DFT results

We ran RPBE on C substituting for Si at the coincidence interface of Si-terminated NiSi2(111) with O-terminated α-quartz SiO2(0001) (one solute atom per 0.88 nm², matched at 7:4 surface cells, rotated by 19.1°, SiO2 strained by 2.4% and 2.4%) (remark: not checked against measurements; an idealized interface, with no sites tried inside the SiO2; the partner has distorted) and found that its segregation energy from its most stable form, off the lattice sites beside an empty Si site, in bulk NiSi2 (negative if bound) (most stable site) is -2.04 eV.